Computed values

Calculations on ScAl3N4 (Pmn21) with hybrid DFT (HSE06) yield a magnetic moment of 0.00 μB per atom.
With HSEsol, we obtain for orthorhombic Mg2CdZn2Se5 (Imm2) a calculated least direct gap of 2.36 eV, a calculated band gap with spin-orbit coupling of 2.28 eV, a density of 4.60 g/cm³ and an energy above competing phases of 22 meV/atom.
Calculations on Hf2CoCuGe2 (P21/m) with DFT (r2SCAN) yield a shear modulus of 85 GPa and a Young's modulus of 216 GPa.
Calculations on Na2SiO3 (Cmc21) with DFT (r2SCAN) yield a density of 2.67 g/cm³, an energy above competing phases of -47 meV/atom and a cohesive energy of 5.11 eV/atom. In experiments on it, the density is 2.61 g/cm³ (298 K).